DFT results

Crystal & Space group & Functional & Formation energy [eV/atom] \\
\hline
TiPd5Si4 & P4/mmm & r²SCAN+D3(BJ)-ATM & -0.32 \\